Calculations on laitakarite (Bi4Se3) (R-3m) (+2% (10-10) biaxial strain, out-of-plane dimension fixed) with r2SCAN+D3(BJ) yield a nearest-neighbor distance averaged over all atoms of 2.951 Å, a shortest Bi–neighbor distance in the first coordination shell of 2.886 Å and a longest Bi bond length in the first coordination shell of 3.112 Å.
With r2SCAN, we obtain for CoNi3GeSi3 (R3) (+1.5% equibiaxial strain in (0001)) a cell volume per atom of 11.5 Å3/atom.